Calculated properties

When TiV2Rh9 (space group P-3m1) is calculated with DFT-r2SCAN, the density of states within about 0.4 eV of the Fermi level is 0.661 states/eV per atom, the highest zone-centre vibration of the computed cell is 274.1 cm⁻¹ and the energy of mixing from TiRh3 and VRh3 in the Pm-3m structure is -8.601 meV/atom.

We ran r2SCAN+D3(BJ)-ATM on Ga5InSr4Si2 (space group Imm2) and found that its density of states within about 0.4 eV of the Fermi level is 0.354 states/eV per atom.

When Ag4MgP2 (space group P4_2/mnm) is calculated with DFT-PBEsol, the density of states within about 0.4 eV of the Fermi level is 0.143 states/eV per atom, the shear modulus (Hill average) is 25.73 GPa, the Young's modulus (Hill average) is 70.59 GPa, the elastic constant C11 is 124.9 GPa, the elastic constant C12 is 75.29 GPa and the elastic constant C13 is 73.74 GPa.

When AlTa3C2 (space group P6_3/mmc) (+1.5% [0001] uniaxial strain) is calculated with optB88-vdW, the density of states within about 0.4 eV of the Fermi level is 0.186 states/eV per atom.

When In4Pb (space group C2/m) is calculated with DFT-PBEsol, the density of states within about 0.4 eV of the Fermi level is 0.458 states/eV per atom and the highest zone-centre vibration of the computed cell is 110.8 cm⁻¹.

When AuAgPt2Zr8 (space group I4/mmm) ((100) biaxial strain, ε = -2.4%) is calculated with r2SCAN-L, the density of states within about 0.4 eV of the Fermi level is 0.651 states/eV per atom.

We ran DFT-PBEsol on SnGeSi4 (space group P3m1) and found that its density of states within about 0.4 eV of the Fermi level is 0.103 states/eV per atom.

We ran DFT (LDA) on ZrSc2Al9 (space group P-3m1) and found that its density of states within about 0.4 eV of the Fermi level is 0.331 states/eV per atom.

We ran DFT-r2SCAN on CGe12Si3 (space group P3m1) and found that its density of states within about 0.4 eV of the Fermi level is 0.053 states/eV per atom.

We ran DFT-r2SCAN on NiCoAl4 (space group P2/m) and found that its density of states within about 0.4 eV of the Fermi level is 0.263 states/eV per atom and its highest zone-centre vibration of the computed cell is 466.8 cm⁻¹.

When Cd3Ga3Bi3SeS2 (space group Cm) is calculated with DFT (LDA), the density of states within about 0.4 eV of the Fermi level is 0.051 states/eV per atom.

We ran HSEsol+SOC on Ag2Ge4Sb5As (space group Cm) and found that its density of states within about 0.4 eV of the Fermi level is 0.115 states/eV per atom.

When Mg5ScPd3Zn3 (space group Imm2) is calculated with DFT-r2SCAN, the density of states within about 0.4 eV of the Fermi level is 0.375 states/eV per atom and the energy of mixing from Sc2PdZn and Mg2PdZn in the Fm-3m structure is 6.038 meV/atom.

When SnPb5S5Te (space group P3m1) ((11-20) plane strained biaxially by -3%, remaining dimensions unchanged) is calculated with LAK, the density of states within about 0.4 eV of the Fermi level is 0.051 states/eV per atom.

When LaGe5 (space group Immm) is calculated with vdW-DF-cx, the density of states within about 0.4 eV of the Fermi level is 0.421 states/eV per atom.

We ran DFT-HSE06 on Sn2MoHfS8 (space group C2/m) ((010) biaxial strain, ε = +0.75%) and found that its density of states within about 0.4 eV of the Fermi level is 0.212 states/eV per atom, its energy relative to the unstrained cell is 0.710 meV/atom and its mean in-plane stress, positive in tension is 0.710 GPa.